[r2SCAN meta-GGA] Sr2CaLaPt (#123): N(EF) = 0.70 per eV per atom
[r2SCAN meta-GGA] Y2ScCu4Ge2Si2 (Immm): elastic shear modulus = 81.4 GPa, Young's modulus (Y) = 197 GPa, Poisson ratio (ν) = 0.21, crystal density = 6.21 g cm⁻³, hydrostatic bulk modulus = 114 GPa, universal elastic anisotropy index = 0.08